Calculated properties

The vacancy-Mg pair (V_Zn–Mg_Zn) in zinc oxide (ZnO) (charge -1, spin 1/2, about Cs symmetry, nucleus: Zn with 4 O at 1.92 to 2.01 Å, 2.01 Å from the atom with the most spin) was studied in HSE06 (remark: the isotropic part lacks core polarization), where its isotropic ⁶⁷Zn hyperfine coupling a equals -17.5 MHz and its axial ⁶⁷Zn hyperfine coupling b (A∥ = a + 2b) equals 2.17 MHz.

Within DD-PBE0 on HSE06 geometries, the H-Zn pair (H_i–Zn_Ga) in IGZO (InGaZnO4) (No. 10) (Ga and Zn ordered in rows, charge +1, spin 1/2, about C1 symmetry, nucleus: Zn with 5 O at 1.93 to 2.17 Å, part of the defect, 2.06 Å from the atom with the most spin) (remark: the isotropic part lacks core polarization) is found to have an isotropic ⁶⁷Zn hyperfine coupling a of -13.1 MHz and an axial ⁶⁷Zn hyperfine coupling b (A∥ = a + 2b) of -0.67 MHz.